Formula & System & Method & Remark & Result \\
\hline
gas-phase ion-pair formation e⁻ + AsH2Me → AsHMe⁺ + H⁻ + e⁻ & - & ωB97M-V//ωB97X-D3(BJ) & not checked against measurements & thermodynamic threshold energy at 0 K 10.73 eV \\
interstitial O$_{2}$ molecule in a-InGaZnO of composition In:Ga:Zn = 2:1:2 & at a site beside a void where it rests at charge 0 as a triplet O2 molecule, with O bonded to Zn at 2.35 Å, and O bonded to In at 2.56 Å, Fermi level at the conduction band minimum, against O2 gas & DD-PBE0 & a learned potential made the glass; not checked against measurements, and a related check on crystals missed; without dispersion; one site in one model & energy of formation for charge state 0 1.40 eV; energy of formation for charge state -1 0.45 eV; energy of formation for charge state -2 -0.33 eV \\